PBE0 run on AlGaO₃ (R-3) (remark: doubtful: it includes the strain energy of another functional's geometry) finished: energy relative to the R3c ordering = 12.43 meV per atom